With GGA-PBEsol, we obtain for the tetragonal Al3As2Sb (100) surface (I-4m2) (slab thickness = 6.3 Å) (remark: doubtful: it includes the strain energy of another functional's geometry) a surface energy of 0.8 J/m2.